Simulation summary

Task: estimate the r2SCAN+rVV10 result for MnAuSe2 in Ibam.
Answer: average partial charge on manganese by Bader partitioning 1.07 e, average partial charge on gold by Bader partitioning -0.09 e and average partial charge on selenium by Bader partitioning -0.49 e

Q: What does r²SCAN give for Ca3Ge2As4 in P21/c?
A: The shear modulus μ is 36.1 GPa, the Young's modulus of elasticity is 87.8 GPa, the Poisson ratio is 0.21, the mass per unit volume is 4.24 g/cm^3, the bulk modulus of elasticity is 51.0 GPa and the Ranganathan–Ostoja-Starzewski anisotropy index is 0.27.

Task: estimate the r2SCAN+rVV10 shifted to the HSE06 gap result for GeNTe in C2/m.
Answer: n_∞ 5.45, ε_inf 29.7, long-wavelength birefringence 3.676, Δn at 589 nm 1.423, E_onset (direct absorption, α = 1/μm) 0.83 eV and calculated energy difference ΔE (absorption onset minus band gap) 0.07 eV

Task: estimate the r²SCAN result for YCuAl4Ge2 in R-3m (remark: metallic, and in good metals electrons carry most of the heat).
Answer: bulk/shear modulus ratio 1.42, longitudinal wave speed c_L 6.23 km/s, shear-wave speed c_s 3.75 km/s, mean acoustic wave velocity 4.15 km/s, characteristic Debye temperature Θ 465 K and amorphous limit of the lattice thermal conductivity 1.1 W/m·K

Q: What does r²SCAN give for CoGeAs in P21/c (remark: metallic, and in good metals electrons carry most of the heat)?
A: The bulk/shear modulus ratio is 1.73, the longitudinal wave speed c_L is 5.51 km/s, the shear-wave speed c_s is 3.15 km/s, the mean acoustic wave velocity is 3.50 km/s, the characteristic Debye temperature Θ is 422 K and the amorphous limit of the lattice thermal conductivity is 1.1 W/m·K.

Task: estimate the HSE result for KAgSiAs2 in Cmme.
Answer: calculated minimum direct energy gap 1.18 eV and calculated band gap including spin-orbit coupling 0.93 eV

Q: What does r²SCAN give for YFeNi4 in Cmmm?
A: The shortest Fe–Ni distance is 2.40 Å and the shortest Y–Ni distance is 2.78 Å.

Q: What does HSE give for Sc6Sb2TeSe3 in C2/m?
A: The calculated band gap including spin-orbit coupling is 0.00 eV.

Task: estimate the r²SCAN result for Sc2FePtC in P4/mmm.
Answer: average interband dielectric loss factor ε″ over the 800–2500 nm band 25

Q: What does r²SCAN give for LaNi4Rh in Cmmm?
A: The absorptive part of the interband relative permittivity at 3 eV is 14 and the absorptive part of the interband relative permittivity at 5 eV is 7.2.

Task: estimate the r²SCAN result for Mg2RhAu6 in C2/m.
Answer: plasma energy ħω_p 5.58 eV, RMS Fermi velocity 7.72 ×10⁵ m/s, ρλ 13.0 ×10⁻¹⁶ Ω m², lowest plasma frequency ω_p 5.02 eV, largest intraband plasma frequency 6.00 eV and resistivity scaling figure of merit ρλ for the best axis 11.3 ×10⁻¹⁶ Ω m²

Task: estimate the r2SCAN+U result for monoclinic BiCrO3.
Answer: shear modulus μ 83.3 GPa, Young's modulus of elasticity 208 GPa, Poisson ratio 0.25, mass per unit volume 8.62 g/cm^3, bulk modulus of elasticity 138 GPa and Ranganathan–Ostoja-Starzewski anisotropy index 0.12
When it is measured, the density is 8.715 g/cm³ (perovskite, from unit-cell volume).

Q: What does r²SCAN give for Cr2Rh8Zn in C2/m?
A: The N(E_F) is 0.94 per eV per atom.

Task: estimate the r2SCAN+rVV10 result for C19H14NOPS in P-1.
Answer: calculated E_g 3.36 eV

Q: What does r²SCAN give for L21 ScCu2In?
A: The average partial charge on scandium by Bader partitioning is 1.51 e, the average partial charge on copper by Bader partitioning is -0.66 e and the average partial charge on indium by Bader partitioning is -0.18 e.

Q: What does r²SCAN give for BaPt2Al3 in Cmcm?
A: The n(Ba 5p) per atom summed over filled states is 5.9, the occupied Ba 5p band center relative to the Fermi level is -13.70 eV, the n(Pt 5d) per atom summed over filled states is 9.1, the occupied Pt 5d band center relative to the Fermi level is -4.17 eV, the n(Al 3p) per atom summed over filled states is 2.4 and the occupied Al 3p band center relative to the Fermi level is -3.40 eV.